Calculated properties

DFT-PBEsol run on D022 TaNi3 (I4/mmm, tetragonal) finished: modulus of rigidity (G) = 106 GPa, elastic modulus (E) = 278 GPa
DD-RSH-CAM with spin-orbit coupling run on epsilon-bismuth oxide finished: computed Eg^dir − Eg (DD-RSH-CAM) = 0.00 eV
r²SCAN+U run on CuSiO3 (Pmma) finished: heat of formation = -2.2 eV per atom
r²SCAN+rVV10 run on BaCuPH (P4/nmm, tetragonal) finished: compression modulus = 59 GPa
r²SCAN+rVV10 run on Sb2Te2S (R3m, rhombohedral) finished: heat of formation = -0.1 eV per atom
DFT (r2SCAN) run on (01-13)-oriented AgZn7Al4 surface (P-3m1, trigonal) finished: surface formation energy = 0.8 J/m^2
Eliashberg theory (on r²SCAN's linear response, with PBEsol's spin-orbit correction) run on skutterudite-type NiSb3, spin-orbit: if heavy finished: isotropic Migdal–Eliashberg critical temperature = 0.4 K, anisotropic Eliashberg Tc with the r2SCAN functional (incl. SOC correction, if any) = 0.5 K, EPC constant λ = 0.44, logarithmic average phonon frequency ω_log in r2SCAN, including any spin-orbit correction = 12.2 meV, r2SCAN electronic specific heat coefficient γ, including any spin-orbit correction = 8.13 mJ/(mol K²), London magnetic penetration depth of the defect-free crystal (r2SCAN plus any SOC correction) = 65 nm
DFT (r2SCAN) run on KNaV2W2O12 (Pc) finished: density = 4.50 g cm⁻³, energy above the convex hull of competing phases = 39 meV per atom, atomisation energy per atom = 5.79 eV per atom
an independent-particle absorption spectrum (r²SCAN+rVV10, shifted to HSE06's gap) run on In5Ga3Te20 (I-4, tetragonal) finished: computed blueshift of the optical absorption onset from the electronic band gap = 0.07 eV
perturbation theory (r²SCAN) run on Ag2AuGe5P6 (I-42m, tetragonal), temperature: 900, bands: hse06, carriers: electrons, doping: 19 finished: ε∞ used in AMSET = 17.4
hybrid DFT (HSE06) run on TiAuTl (F-43m) finished: computed energy band gap = 0.6 eV
DFT (r2SCAN) run on SrCa2Co3N3 (Pmmm, orthorhombic) finished: max. atomic moment = 1.46 μ_B, μ0M = 0.00 T, energy gain of the FM state over the most stable alternative spin configuration = -278 meV per magnetic atom
DFT (r2SCAN) run on ZnBeSe2 (P-4m2, tetragonal) finished: compression modulus = 72 GPa
DFT (r2SCAN) run on ZnGaF5 (P-1, triclinic) finished: total magnetic moment per atom = 0.0 μB/atom
DFT (r2SCAN) run on HfO2 (Pnma), (101) surface finished: surface formation energy = 0.9 J/m^2
DFT (r2SCAN) run on CaHf4TiCo4PtSb6 (P3m1, trigonal) finished: energy above the convex hull of competing phases = 4 meV per atom
hybrid DFT (HSE06) run on CuBe22BSe24 (P-42m, tetragonal) finished: heat of formation = -0.9 eV per atom
DFT-PBEsol run on Co2Ni2ZnSi5 (P-3m1, trigonal) finished: volume per atom = 12 Å^3/atom
r²SCAN with independent particles and HSE06's gap, where absorption reaches 1 per μm run on Hg2Mo2O7 (P-1) finished: photon energy at which the absorption coefficient reaches 1 μm⁻¹ = 3.25 eV
DFT (r2SCAN) run on Cs2Te2S (Pnma, orthorhombic) finished: compression modulus = 11 GPa
DFT (r2SCAN) run on Ba2Os3IrB4 (P-4m2, tetragonal) finished: density = 9.81 g cm⁻³, energy above the convex hull of competing phases = -1 meV per atom, atomisation energy per atom = 6.38 eV per atom, DOS at the Fermi level = 0.52 per eV per atom
DFT (r2SCAN) run on Co7Pt6 (R-3m, rhombohedral) finished: heat of formation = -0.1 eV per atom
Meep, on r²SCAN with the gap of HSE06 run on GdYO2Se (P3m1, trigonal) finished: wire grid polarizer contrast ratio at 193 nm = 38.3 dB, wire grid polarizer transmission (193 nm) = 16 %
r²SCAN+rVV10 run on Bi2Br5Cl (Pm), (010) surface finished: surface formation energy = 0.2 J/m^2